{"compound": "beta-Si3N4", "system": "Si on the N site (SiN), 3-fold Si-coordinated N site, mean distance 1.73 Å, total magnetic moment 0 μB for q = +1 and 1 μB for q = 0", "method": "DD-r2SCAN + one-dimensional multiphonon theory with HSE06 coupling", "remark": "one charge is never the lowest (negative U); depends on where the coupling is taken; such values missed their lab check badly, and real capture can be far faster", "σn(T = 300 K) for direct multiphonon capture of an electron at a defect of charge +1 [cm²]": 2e-17}
{"compound": "sapphire (Al2O3)", "system": "Hf-on-Al substitution (HfAl), μ_tot(q = +1) = 0 μB, μ_tot(q = 0) = 1 μB", "method": "HISS + one-dimensional multiphonon theory with HSE06 coupling", "remark": "such values missed their lab check badly, and real capture can be far faster", "σn(T = 300 K) for direct multiphonon capture of an electron at a defect of charge +1 [cm²]": 4e-15}
{"compound": "hexagonal GaN", "system": "Ti at an interstitial site (Ti_i), μ_tot(q = +4) = 0 μB, μ_tot(q = +3) = 1 μB", "method": "HSE06 + one-dimensional multiphonon theory", "remark": "an unsure charge correction; from an extrapolated curve; other routes probably dominate; such values missed their lab check badly, and real capture can be far faster", "σn(T = 300 K) for direct multiphonon capture of an electron at a defect of charge +4 [cm²]": 4e-23, "σn(T = 150 K) for direct multiphonon capture of an electron at a defect of charge +4 [cm²]": 5.1e-24, "σn(T = 450 K) for direct multiphonon capture of an electron at a defect of charge +4 [cm²]": 4.6e-22, "Cn (300 K, direct multiphonon capture, defect charge q = +4 before capture) [cm³/s]": 1e-15, "thermal activation energy of σn near 300 K, electron capture at q = +4 [eV]": 0.13}
{"compound": "baddeleyite (ZrO2)", "system": "Te-on-O substitution (TeO), 3-fold Zr-coordinated O site, mean distance 2.09 Å, total magnetic moment 0 μB for q = +8 and 1 μB for q = +7", "method": "HSE06 + one-dimensional multiphonon theory", "remark": "it has rearranged away from the named sites; one charge is never the lowest (negative U); an unsure charge correction; one vibration describes it poorly; other routes probably dominate; such values missed their lab check badly, and real capture can be far faster", "σn(T = 300 K) for direct multiphonon capture of an electron at a defect of charge +8 [cm²]": 3.4e-19, "σn(T = 150 K) for direct multiphonon capture of an electron at a defect of charge +8 [cm²]": 3.1e-19, "σn(T = 450 K) for direct multiphonon capture of an electron at a defect of charge +8 [cm²]": 7.1e-19, "Cn (300 K, direct multiphonon capture, defect charge q = +8 before capture) [cm³/s]": 2.2e-12, "thermal activation energy of σn near 300 K, electron capture at q = +8 [eV]": 0.03}
{"compound": "diamond cubic Si", "space_group": "Fd-3m, no. 227", "system": "Ge–vacancy pair (GeSi–VSi), total magnetic moment 0 μB for q = 0 and 1 μB for q = -1, metastable configuration at q = -1", "method": "HSE06 + one-dimensional multiphonon theory", "remark": "the spin is unsure; from an extrapolated curve; other routes probably dominate; such values missed their lab check badly, and real capture can be far faster", "direct nonradiative multiphonon hole capture cross section at T = 300 K, initial charge state -1 [cm²]": 5.7e-22, "direct nonradiative multiphonon hole capture cross section at T = 450 K, initial charge state -1 [cm²]": 6.9e-20, "Cp (300 K, direct multiphonon capture, defect charge q = -1 before capture) [cm³/s]": 8.8e-15, "activation energy of the hole capture cross section near 300 K for charge state -1 [eV]": 0.33}
{"compound": "4H-SiC", "space_group": "P63mc, no. 186", "system": "C on the Si site neighboring H at an interstitial site (C_Si–H_i), hexagonal Si site, spin moment 0 μB in charge state +1 and 1 μB in charge state 0, metastable in charge state +1", "method": "DD-r2SCAN + one-dimensional multiphonon theory with HSE06 coupling", "remark": "other routes probably dominate; such values missed their lab check badly, and real capture can be far faster", "σn(T = 300 K) for direct multiphonon capture of an electron at a defect of charge +1 [cm²]": 5.6e-23, "direct nonradiative multiphonon hole capture cross section at T = 300 K, initial charge state 0 [cm²]": 4.3e-21}
{"compound": "monoclinic HfO2", "system": "Ni-on-Hf substitution (NiHf), μ_tot(q = -1) = 1 μB, μ_tot(q = -2) = 2 μB", "method": "DD-r2SCAN + one-dimensional multiphonon theory with HSE06 coupling", "remark": "the spin is unsure; the host also self-traps holes; from an extrapolated curve; near or past the s-wave limit, so it only shows fast capture; depends on where the coupling is taken; such values missed their lab check badly, and real capture can be far faster", "direct nonradiative multiphonon hole capture cross section at T = 300 K, initial charge state -2 [cm²]": 7e-15}
{"compound": "low quartz (SiO2)", "system": "P-on-Si substitution (PSi), total magnetic moment 1 μB for q = 0 and 0 μB for q = -1, metastable configuration at q = 0", "method": "HISS + one-dimensional multiphonon theory with HSE06 coupling", "remark": "one charge is never the lowest (negative U); one vibration describes it poorly; such values missed their lab check badly, and real capture can be far faster", "σn(T = 300 K) for direct multiphonon capture of an electron at a defect of charge 0 [cm²]": 3.1e-14}